Calculated properties

formula, case, theory, remark, result
"W (110), bare", "W(CO)6 adsorbed on a full inhibitor layer of aniline (bound by aniline → C6H6N* + ½ H2; 2.7 per nm²), supercell area of 1.48 nm²", optB88-vdW//r²SCAN+rVV10, not checked against measurements, molecular adsorption energy (negative if bound) -0.71 eV
(101)-oriented α-cristobalite SiO2 capped with 4.9 NH2 per nm² of surface, "reaction N-H* + RuCp2 → N-Ru(C5H5)* + CpH (RuCp2 = bis(cyclopentadienyl)ruthenium), supercell area of 1.63 nm²", r²SCAN+rVV10, "this method missed its lab check on barriers; a higher saddle may lie on the way; the slab has a lower form; the surface is metastable, as it has a lower form", activation barrier (from the adsorbed state) 2.52 eV; transition-state energy (relative to the separated reactants) 1.71 eV
TiN(111) + 1 ML O (next-layer N sites) + 1/3 ML H (on O), "dicarbonyl(cyclopentadienyl)cobalt adsorbed, supercell area of 0.93 nm²", r²SCAN+rVV10, -, shortest distance from the molecule's O to the surface's H 2.25 Å; net Bader charge of the adsorbed molecule 0.06 e
"Ru (0001), bare", "tricarbonyl(trimethylenemethane)ruthenium adsorbed on a full inhibitor layer of butylamine (bound by BuNH2 → C4H10N* + ½ H2; 2.5 per nm²), supercell area of 1.57 nm²", r²SCAN+rVV10, not checked against measurements; it binds more strongly between the inhibitors, molecular adsorption energy (negative if bound) -0.63 eV
bare Cu(111), "reaction HfCp(NMe2)3 → Hf(C5H5)(NMe2)2* + NMe2* (HfCp(NMe2)3 = (cyclopentadienyl)tris(dimethylamido)hafnium) at a full inhibitor layer of octylphosphonic acid (bound by OctPO3H2 → PC8H18O3* + ½ H2; 5.4 per nm²), 1.48 nm² cell, gas at 10 Pa", transition-state theory on optB88-vdW//r²SCAN+rVV10, "not checked against measurements; a structure isn't fully relaxed; a surface atom is drawn up, over an unknown barrier; from a constrained structure, not a true saddle; its electronic state is in doubt; with estimated vibrations", Arrhenius activation energy of the reaction from the adsorbed state (250 °C) 3.92 eV; log10 of the rate constant of the reaction from the adsorbed state in s⁻¹ (250 °C) -27.9; log10 of the reaction probability per collision (250 °C) -40.6
bare TiC(100), "RuO4 adsorbed, 1.21 nm² cell, gas at 10 Pa", transition-state theory on optB88-vdW//r²SCAN+rVV10, not checked against measurements; a structure isn't fully relaxed, "log10 of the equilibrium fractional coverage by the intact molecule, ignoring reactions (250 °C) 0.0"
a-Al2O3 with a surface OH coverage of 7.2 per nm², "reaction GaCl3 → GaCl2* + Cl* at a full inhibitor layer of aniline (bound by aniline + OH* → C6H6N* + H2O; 4.5 per nm²), 1.11 nm² supercell, gas pressure 10 Pa", transition-state theory on optB88-vdW//r²SCAN+rVV10, not checked against measurements; one patch of a glass that a learned potential made; the slab has a lower form; with estimated vibrations, log10 of the rate constant of the reaction from the adsorbed state in s⁻¹ (250 °C) 2.6
"hydroxylated monoclinic ZrO2(-111), with 4.5 bridging OH per nm², carrying the product of O-H* + MoO2(acac)2 → O-MoO2(acac)* + Hacac", "reaction MoO2(acac)* + H2 → MoHO2* + Hacac, supercell area of 1.33 nm²", ωB97M-V//r²SCAN+rVV10, not checked against measurements, activation barrier (from the adsorbed state) 1.70 eV; transition-state energy (relative to the separated reactants) 1.50 eV; reaction energy (from the separated reactants to the adsorbed products) 0.54 eV; reaction energy (from the separated reactants to the separated products) 1.36 eV; desorption energy of the gaseous product 0.82 eV
a-MoO3 surface (4.1 OH nm⁻²) representing the native oxide of molybdenum, "reaction C2H5O* + H2O → EtOH + OH* at a full inhibitor layer of ethanol (bound by EtOH + OH* → C2H5O* + H2O; 3.4 per nm²), supercell area of 1.46 nm²", optB88-vdW//r²SCAN+rVV10, r2SCAN+rVV10 missed its lab check on layers' densities and losses; one patch of a glass that a learned potential made, activation barrier (from the adsorbed state) 0.71 eV; transition-state energy (relative to the separated reactants) 0.28 eV; reaction energy (from the separated reactants to the separated products) 0.22 eV
"hydroxylated monoclinic HfO2(-111), with 2.3 terminal OH and 2.3 bridging OH per nm²", "reaction [C4H9S]* + MoO2Cl2 → Cl* + [C4H9S]MoO2Cl* at a full inhibitor layer of butanethiol (bound by BuSH + OH* → C4H9S* + H2O; 3.8 per nm²), less one molecule per cell,, 1.31 nm² cell", optB88-vdW//r²SCAN+rVV10, "not checked against measurements; from a constrained structure, not a true saddle", transition-state energy (relative to the separated reactants) -1.02 eV; activation barrier (from the adsorbed state) 0.84 eV
wurtzite-type CoO(0001) surface with a bridging OH coverage of 5.7 nm⁻² (model of the native oxide of Co), "reaction Ru(tmm)(CO)3 → Ru(tmm)(CO)2* + CO (Ru(tmm)(CO)3 = tricarbonyl(trimethylenemethane)ruthenium) at a full inhibitor layer of ethanol (bound by EtOH + OH* → C2H5O* + H2O; 5.7 per nm²), less one molecule per cell,, 1.40 nm² supercell, gas pressure 10 Pa", transition-state theory on HSE06-D3(BJ)//r²SCAN+rVV10, "not checked against measurements; from a constrained structure, not a true saddle; with estimated vibrations", "log10 of the net rate per site in s⁻¹, ignoring competing reactions (150 °C) -28.5; log10 of the net rate per site in s⁻¹, ignoring competing reactions (250 °C) -23.2; log10 of the net rate per site in s⁻¹, ignoring competing reactions (350 °C) -19.5"
"Co (0001), bare", "reaction [C6H5N]H* + CoCp(CO)2 → [C6H5N]Co(CO)2* + CpH (CoCp(CO)2 = dicarbonyl(cyclopentadienyl)cobalt) at a full inhibitor layer of aniline (bound by aniline → C6H6N* + ½ H2; 2.0 per nm²), less one molecule per cell,, 1.47 nm² supercell, gas pressure 10 Pa", transition-state theory on optB88-vdW//r²SCAN+rVV10, "not checked against measurements; a structure isn't fully relaxed; other bonds change too; the product can fall back, so it assumes a further step that takes 1 s; with estimated vibrations", "log10 of the net rate per site in s⁻¹, ignoring competing reactions (150 °C) -3.2; log10 of the net rate per site in s⁻¹, ignoring competing reactions (250 °C) -0.3; log10 of the net rate per site in s⁻¹, ignoring competing reactions (350 °C) 2.5"
hydroxylated hexagonal La2O3(0001) (10.0 OH/nm²), "reaction O-H* + MoCl5 → O-MoCl4* + HCl at a full inhibitor layer of aniline (bound by aniline + OH* → C6H6N* + H2O; 3.3 per nm²), supercell area of 1.20 nm²", r²SCAN+rVV10, "not checked against measurements; a surface atom is drawn up, over an unknown barrier; other bonds change too; the reference layer relaxed to a lower form; the slab has a lower form; the surface has many forms, and lower ones may exist", reaction energy (from the separated reactants to the separated products) -0.33 eV
(110)-oriented silicon terminated with one hydrogen per topmost surface atom, "reaction Si-H* + MoOCl4 → Si-(MoOCl4·H)*, supercell area of 1.25 nm²", r²SCAN+rVV10, -, H-Mo distance at the transition state (a bond that the reaction forms) 1.84 Å; O-Si distance at the transition state (a bond that the reaction forms) 2.34 Å; Si-H distance at the transition state (a bond that the reaction breaks) 1.64 Å; lower bound on the transition state's imaginary frequency 175 cm-1
(110) face of molybdenum with a half monolayer of atomic oxygen adsorbed in threefold hollow positions (2×1 periodicity), "tricarbonyl(trimethylenemethane)ruthenium adsorbed on a full inhibitor layer of butanethiol (bound by BuSH → C4H9S* + ½ H2; 5.0 per nm²), supercell area of 1.82 nm²", transition-state theory on r²SCAN+rVV10, not checked against measurements; with estimated vibrations, log10 of the rate constant of molecular desorption in s⁻¹ (150 °C) 12.2
"amorphous Si3N4 with 4.3 NH2 and 4.3 NH per nm², carrying the product of Ru(PhEt)(Et-chd) → Ru(PhEt)* + Et-chd", "reaction Ru(PhEt)* + H2 → Ru(PhEt)(H2) (which leaves the surface, with the co-reactant's H-H bond parted), 1.16 nm² cell", rev-vdW-DF2//r²SCAN+rVV10, not checked against measurements; a higher saddle may lie on the way; a lower path may exist; a spin crossing wasn't calculated; its edge-sharing tetrahedra may be unusually reactive; its electronic state is in doubt; one patch of a glass that a learned potential made; the precursor's own reaction is doubtful; the reference surface relaxed to a lower form; the slab has a lower form; the surface rearranged as it relaxed, transition-state energy (relative to the separated reactants) 0.34 eV
"non-crystalline RuO2 skin on Ru(0001) carrying 3.8 OH groups per nm² (native oxide of ruthenium, modelled)", "bis(ethylcyclopentadienyl)ruthenium adsorbed on a full inhibitor layer of aniline (bound by aniline + OH* → C6H6N* + H2O; 3.8 per nm²), less one molecule per cell,, 1.57 nm² supercell, gas pressure 10 Pa", transition-state theory on optB88-vdW//r²SCAN+rVV10, not checked against measurements; its electronic state is in doubt; one patch of a glass that a learned potential made; with estimated vibrations, "log10 of the equilibrium fractional coverage by the intact molecule, ignoring reactions (250 °C) -0.4"
"H/Si0.5Ge0.5(100)-(2×1) (two H per dimer, one on each atom)", "tetrakis(ethylmethylamido)hafnium adsorbed, supercell area of 1.22 nm²", r²SCAN+rVV10, crowded by its periodic images; one random arrangement of the alloy, shortest distance from the molecule's H to the surface's Ge 3.06 Å
"distorted cubic TaN(100), bare", "reaction Mo(cht)(CO)3 → C10H7MoO3* + H* (by C-H scission, on the surface's metal atoms; Mo(cht)(CO)3 = tricarbonyl(cycloheptatriene)molybdenum), supercell area of 1.54 nm²", optB88-vdW//r²SCAN+rVV10, not checked against measurements; its electronic state is in doubt; the ideal slab's distortion is peculiar to this cell, reaction energy (from the separated reactants to the adsorbed products) -3.45 eV